Computed values

At the r²SCAN+D3(BJ)-ATM level, W substituting for Ti in HfTiTaPd [P4mm] (1 in 8) shows an electronic density of states near the Fermi level (within about 0.4 eV) of 0.847 states/eV per atom.